Within r2SCAN+rVV10, triclinic C₁₄H₉F₃N₃ (P-1) is found to have a mean Bader basin volume V_Bader of C of 9.9 Å³, a mean Bader basin volume V_Bader of H of 6.4 Å³, a mean Bader basin volume V_Bader of N of 13.4 Å³ and a mean Bader basin volume V_Bader of F of 15.2 Å³.
Within DFT (r2SCAN), tetragonal ScHfRuZn (P4mm) is found to have a Fermi-level DOS including spin-orbit effects of 0.44 per eV per atom and a cohesive energy per atom with spin-orbit coupling (SOC) of 4.97 eV atom⁻¹.